## amorphous 1:3:2 indium-gallium-zinc oxide, Zn atom (neighbours O at 1.95, 2.01 and 2.08 Å; H at 1.63 Å; nearest metal Zn at 2.64 Å; 1.63 Å from the defect) at an O vacancy holding one H (charge +1; as H on metal; the missing O was bonded to 1 Ga and 3 Zn; nearest metals Zn at 1.9 Å, Zn at 1.9 Å, Ga at 2.4 Å, Zn at 3.0 Å and Ga at 3.4 Å)
HSE06 ΔSCF on r2SCAN geometries results
remark: not checked against measurements; a learned potential made the glass; without the cell's charged background, about 0.2 eV higher per unit of positive charge
zinc 2p core-level binding energy minus its mean value in the film without defects: 0.56 eV

## cubic ordered In0.75Al0.25As (P-43m), Ir_Al defect, ordered alloy, at the chemical-potential limit that minimizes the defect formation energy, μ_Ir = -1.1 eV and μ_Al = -0.93 eV referenced to the elements
r2SCAN+rVV10 with HSE06 band edges results
remark: the defect may not keep this charge in a larger cell; not checked against measurements
defect formation energy at the valence band maximum (q = +3): 2.92 eV
defect formation energy at the valence band maximum (q = -2): 5.54 eV